a shorted capacitor of tetragonal (P42/nmc) ZrO2 (100) between Pt(110) electrodes, 8 cation planes thick, clamped to the polar phase's lattice, pseudocubic indices, fourfold axis in the plane along the polar phase's long axis, fcc Pt strained to fit the film, abrupt single-domain model, at the wider of its two interfaces / r²SCAN+rVV10 (remark: not checked against measurements; the electrode is strained by up to 5.3%; an electrode reconstructed) / film–electrode spacing, measured from the outermost cations to the first electrode plane 2.66 Å / first-layer buckling of the electrode 0.80 Å / areal Bader charge density of the nearer half of the electrode -0.37 e/nm² / mean O Bader charge (outermost O sites of the film) -1.16 e / max. height of film O above the film's terminating cation layer 1.06 Å
short-circuited RuO₂(100)/Hf₀.₅Zr₀.₅O₂(001)/RuO₂(100) capacitor with a polar Pca2_1 film and O-terminated electrodes, 8 cation planes thick, ordered alloy, rutile RuO2 strained to fit the film, abrupt single-domain model, polarization counted from cubic fluorite, with 1/2 N added for each outermost cation at its top interface, polarized toward the top interface / TASK on r²SCAN+rVV10 geometries (remark: not checked against measurements; sensitive to spin; sensitive to spin in the reference capacitor; the reference film became distorted at an interface) / top-contact Schottky barrier for electrons minus that of the stoichiometric contact 1.33 eV
O* + HCl* → Cl* + OH* on Rh(100) / harmonic transition-state theory on RPBE//rev-vdW-DF2 (remark: no saddle, as the path falls straight to the products; a reactant or product has no intact minimum) / log10(k_rev/s⁻¹) at 300 °C, per site at unit coverages 0.6
bare Ag(111) surface, ordered monolayer of the carboxylic acid C12H25NO2 (R-COOH → RCOO* + ½ H2, R = 11-aminoundecyl), packing density 4.63 molecules/nm², 1 per supercell / rev-vdW-DF2 (remark: this kind of calculation missed its lab check; such changes were mostly too negative) / ΔΦ -0.47 eV
Ni2Al3 (P-3m1), Ge migration by the vacancy mechanism, starting from Ge on Ni's site and a vacancy of Ni, whose lowest pair has Ge moved to Al's site / optB86b-vdW on r²SCAN geometries (remark: the same calculation in r2SCAN missed its lab check; an upper bound) / activation energy of diffusion at a fixed vacancy concentration 2.41 eV
gas-phase ion-pair formation e⁻ + ScPhCl2 → ScPhCl⁺ + Cl⁻ + e⁻ / CCSD(T)//ωB97X-D3(BJ) (remark: not checked against measurements) / 0 K thermochemical limit for the reaction 7.96 eV
TiSi (Pnma), dissolved Ni, rich limits set by the pure elements or spontaneous vacancies, ignoring other compounds / DFT-r2SCAN (remark: this method missed its lab check) / equilibrium activation energy Q for diffusion via Ti vacancies in the Ti-rich limit, measured from its lowest-energy site 9.49 eV / equilibrium activation energy Q for diffusion via Ti vacancies in the Si-rich limit, measured from its lowest-energy site 4.66 eV
α-cristobalite SiO₂(101) slab bearing 4.9 single silanols (≡Si-OH) per square nanometer of surface, band of the bend of OH bonded to Si (mixed with the Si-O stretch of O bonded to Mo and Si; 2 modes per cell) at the reacting site before the step O-Mo(NMe2)3* → O-MoH(NMe2)2* + MeN=CH2 (earlier: Mo(NMe2)4 binds at O-H and loses NMe2 as HNMe2), A_cell = 1.6 nm² / r²SCAN+rVV10 (remark: such values missed their lab check in r2SCAN+rVV10) / intensity-weighted centroid of the harmonic frequencies 1033 1/cm
InAl3P4 (P-43m), N on P's site, an ordered alloy / DFT-r2SCAN / QTAIM charge of the N atom with the defect in the 0 charge state -2.24 e
HfO2 (Pca21), Si on Hf's site next to Y on Hf's site, charge 0, spin 1/2, about C1 symmetry, nucleus: O with 1 Si at 1.71 Å and 3 Hf at 2.28 to 2.72 Å, 2.53 Å from the atom with the most spin / DFT-HSE06 (remark: a lower, rearranged state exists; the electron may be partly the host's own) / net p-electron spin within the atom's projector augmented-wave sphere 0.023 electrons
Ge(111), with one H on each top Ge atom, etch step (*Ge)Ge(OH)3 + HCl(g) → *GeH + GeCl(OH)3(g) (HCl breaking the last Ge-Ge back bond), 1.25 nm² cell / RPBE//r²SCAN+rVV10 (remark: r2SCAN+rVV10 missed its lab check on barriers) / E(TS) − E(adsorbed reactants) 1.74 eV / transition-state energy relative to the separated reactants 1.61 eV / reverse barrier height measured from the adsorbed product state 1.63 eV
Si–Si bond rupture in aqueous medium with NH₂O⁻ as the etching species (silicon represented by the cluster SiH(SiH₃)(OH)–SiH₃), extra explicit waters: 3, etchant: 1 M, mechanism: associative / LC-ωPBE-D3(BJ)/SMD//B3LYP-D4 (remark: this method missed its lab check; the change with temperature is unreliable) / per-bond log10 TST rate (rate in s⁻¹) for 1 M etchant at T = 80 °C 5.9
wet-etch step in which aqueous OH⁻ breaks the Si-H bond of the silicon model cluster Si(SiH₃)₃-H, 1 extra explicit H2O, 1 M etchant, associative mechanism / ωB97M-V/SMD//B3LYP-D4 (remark: this method missed its lab check; the change with temperature is unreliable; with so few waters the barrier may be far off) / Δ‡G at 80 °C (greatest increase from the reactants or any preceding local minimum) 57.8 kJ mol⁻¹ / per-bond log10 TST rate (rate in s⁻¹) for 1 M etchant at T = 80 °C 4.3
Cl-substituted cubic ZnS (F-43m) ([Cl] = 1.6×10²¹ cm⁻³, 6.25% of S sites), periodic dopants in charge state q = 0, undoped lattice parameters from r2SCAN, w/o SOC / HSE06 on r²SCAN geometries (remark: not checked against measurements) / electron–dopant scattering potential (rms matrix element × cell volume) for states 1.17 Å⁻¹ apart and 1.21 eV from the band edge 41 eV Å³
N₂ on clean In₀.₅Ga₀.₅As(110), undissociated, 0.69 molecules/nm² / RPBE-D3//r²SCAN+rVV10 (remark: the same calculation in r2SCAN+rVV10 missed its lab check; the alloy is an ordered stand-in) / ΔE_ads (negative means binding) -0.12 eV
orthorhombic Ta₃N₅, Er incorporated on the Ta sublattice (Er_Ta), at the 4c site, 6-fold coordinated by nitrogen (mean distance 2.08 Å), erbium and tantalum chemical potentials of -3.47 and -1.68 eV with the elements taken as zero / r²SCAN with HSE06 band edges (remark: a lower state may be missing; the guest's 4f shell is frozen; not checked against measurements) / ΔEf(q = 0) with the Fermi energy at the VBM 3.86 eV / ΔEf(q = -2) with the Fermi energy at the VBM 5.08 eV / formation energy with the Fermi level at midgap 2.81 eV
Zn₂SnO₄ (P₄₁₂₂) with a 3.12% Sb fraction on the Zn sublattice (7.7×10²⁰ cm⁻³), ordered neutral dopants, site CN = 4 (O neighbors), undoped-host lattice (r2SCAN), site sym. 2, w/o SOC / LAK on r²SCAN geometries (remark: not checked against measurements) / mean energy of the Sb p level in the conduction band above the valence band edge 4.93 eV / bottom of the Sb p level in the conduction band (above the valence band edge) 4.45 eV / Sb p level top in the CB, measured from the VBM 5.30 eV / occupation of the Sb p level in the conduction band 0.0 % / share on Sb of the Sb p level in the conduction band 32 %
single Pd_Al defect 4.0 Å beneath the Al-terminated Al₃Ta(110) surface / r²SCAN+rVV10 on rescaled rev-vdW-DF2 geometries (remark: the same calculation in rev-vdW-DF2 missed its lab check on pure metals) / substitutional formation energy E_form (Pd supplied by solid palladium, Al removed to solid aluminum) 0.57 eV
aqueous oxidation of the Si-Sb bond of SiH2(OH)-SbH2 (a cluster model of antimony-doped silicon) by H2O2 with HF, concerted oxidation pathway, 3 extra explicit waters, 1 mol L⁻¹ pre-associated etchant / LC-ωPBE-D3(BJ)/SMD//B3LYP-D4 (remark: this method missed its lab check) / Gibbs free energy of the reactant complex relative to the separated reactants at 25 °C 17.4 kJ mol⁻¹ / ΔG‡ (separated-reactant reference), Si-O and Sb-O formation with Si-Sb and O-O rupture and 3 H transfers, 25 °C 103.3 kJ mol⁻¹ / ΔG of the product complex vs. separated reactants (25 °C) -427.1 kJ mol⁻¹
Al(iPr-amd)Cl adsorbed on Al/Cu-terminated η2-CuAl(001) (axes b < c < a), iPr-amd: N,N'-diisopropylacetamidinate / rev-vdW-DF2 / minimum adsorbate–surface Al–Cu distance 2.36 Å / shortest aluminum-aluminum bond from adsorbate to surface 2.86 Å / minimum adsorbate–surface C–Al distance 2.10 Å / minimum adsorbate–surface N–Al distance 2.02 Å / intramolecular Al–C bond length of the adsorbed species 2.50 Å / maximum C–C bond distance in the adsorbate 1.53 Å
initially unpassivated ZrN(100) with iodine adsorbed to an areal density of 4.8 atoms/nm², reaction I(g) → I(surface), A = 0.84 nm² per surface cell / r²SCAN+rVV10 (remark: not checked against measurements) / avg. reaction energy, zero to current coverage -3.55 eV
balanced reaction Mo(PF₃)₆(g) + 18 CH₃CH₂OH(g) ⟶ Mo(s) + 18 HF(g) + 6 PH₃(g) + 18 CH₃CHO(g) / rev-vdW-DF2 (remark: this method missed its lab check, putting depositions too far uphill) / free energy change of the reaction at 400 °C, 1 bar of each gas -0.62 eV
(001) SnF₄, reaction Sn(C2H5)* + F* + C2H6(g) → Sn(C2H5)2* + HF(g) at a top Sn atom (originally bonded to 6 F), A = 1.65 nm² per surface cell / r²SCAN+rVV10 (remark: not checked against measurements; a state may be metastable) / ligand uptake energy (negative = exothermic) 1.91 eV
clean Ru(0001) surface, band of the umbrella of CH3 bonded to O (one mode per cell) at the reacting site before the step OMe* + H* → MeOH (earlier: MeOH dissociates at a bond to H), A_cell = 1.0 nm² / rev-vdW-DF2 (remark: not checked against measurements) / out-of-plane IR intensity per cell 0.4 km/mol
a-In-Ga-O (cation ratio In:Ga = 1:1), O atom (neighbours Ga at 1.96 Å (which has 5 O), In at 2.11 Å (6 O), In at 2.19 Å (6 O), In at 2.27 Å (5 O); 2.09 Å from the defect) at an O vacancy (charge 0; the missing O was bonded to 2 In and 2 Ga; nearest metals Ga at 1.3 Å, In at 1.9 Å, In at 2.2 Å, Ga at 2.6 Å and Ga at 3.6 Å), broadening of 1 eV, energy axis shifted so the ZnO peak matches experiment / r²SCAN with half a core hole (remark: such values missed their lab check; a learned potential made the glass) / oxygen K-edge XAS onset (0.25 Mb cross-section threshold) 531.23 eV / normalized first moment of the O K-edge XAS spectrum over 528–548 eV 538.67 eV / energy of the 1st of 3 peaks in the oxygen K-edge X-ray absorption spectrum 533.0 eV / position of the 2nd of 3 oxygen K-edge absorption peaks 536.8 eV / photon energy at the 3rd of 3 O K-edge absorption maxima 541.8 eV
wet-etch step in which OH⁻ cleaves the Si-O bond of SiH(GeH₃)₂-OH, a cluster representing SiGe, in aqueous solution, extra explicit waters: 3, etchant: 1 M, mechanism: associative / ωB97M-V/C-PCM//B3LYP-D4 (remark: this method missed its lab check) / Gibbs free energy of the reactant complex relative to the separated reactants at 25 °C -19.7 kJ mol⁻¹ / G(TS1) − G(separated reactants) for Si–O formation at 25 °C 29.9 kJ mol⁻¹ / relative Gibbs energy of the intermediate adduct (25 °C, separated reactants taken as zero) -10.9 kJ mol⁻¹ / Gibbs free energy of TS2 (Si–O bond cleavage with H transfer) relative to the separated reactants at 25 °C 32.1 kJ mol⁻¹ / ΔG of the product complex vs. separated reactants (25 °C) -18.9 kJ mol⁻¹
gas-phase dissociative ionization e⁻ + Al(NMe2)3 → Al(NMe2)2 + NMe2⁺ (rearranged) + 2 e⁻ / B2GP-PLYP-D3(BJ)//ωB97X-D3(BJ) (remark: not checked against measurements) / 0 K thermochemical limit for the reaction 9.70 eV
clean AlN(112̄0) surface, reaction CBr4(g) → CBr3* + Br* (dissociative adsorption; CBr3 goes to the N atom and Br to the Al atom) at two bonded surface atoms (bare Al and bare N), lateral cell size 1.07 nm² / r²SCAN+rVV10 / ΔZPE_ads (pre-reaction state) 0.01 eV / zero-point correction to the overall reaction energy from separated reactants to product 0.00 eV
HF₂⁻-mediated Ti–O bond scission in the TiO₂ model cluster Ti(OH)₂F-OTi(OH)₃ in water, 3 additional explicit water molecules, 1 M etchant, pathway in which the metal first binds the incoming group / ωB97M-V/SMD//B3LYP-D4 (remark: this method missed its lab check; the change with temperature is unreliable; the metal has fewer neighbors than in many solids, so may react far more easily than its film; the metal may hold too few waters; ωB97M-V's barriers on metals are below measured ones; forms with a further bridge, which can be much lower, were left out) / Δ‡G at 80 °C (greatest increase from the reactants or any preceding local minimum) 55.5 kJ mol⁻¹ / per-bond log10 TST rate (rate in s⁻¹) for 1 M etchant at T = 80 °C 4.7
bcc W Σ3 (112)[11̄0] coherent twin boundary with N at the boundary, interstitial segregant, 8.13 atoms/nm² of boundary / r²SCAN + Landauer transport (remark: this method missed its lab check on pure metals' clean boundaries; may not be converged) / impurity-induced excess boundary resistance (resistance × area) 0.413 fΩ m² / Sharvin-corrected specific resistance 1.41 fΩ m² / mean electron reflection probability 54.1 % / G/A (Landauer) 0.3844 ×10¹⁵ S/m²
gaseous Ni(CO)3(N2), name: tricarbonyl(dinitrogen)nickel / binary-encounter-Bethe (BEB) theory on G0W0 levels//ωB97X-D3(BJ) (remark: not checked against measurements) / maximum total EI cross section 15.9 Å² / electron energy at which the ionization cross section peaks 102 eV
amorphous oxide with a metal composition of In:Ga:Zn = 4:1:1, O atom (bonded to 4 In and 1 Zn; 3.10 Å from the defect) at an O vacancy (charge 0; the missing O was bonded to 4 In; nearest metals In at 1.9 Å, In at 2.2 Å, In at 2.3 Å, In at 2.7 Å and In at 3.9 Å) / DFT-r2SCAN (remark: not checked against measurements; a learned potential made the glass; with the core hole its sign may differ) / initial-state ΔBE(O 1s) vs. the O mean in the defect-free film 0.19 eV / initial-state contribution to the O 1s binding energy shift, referenced to the same atom with no defect present -0.05 eV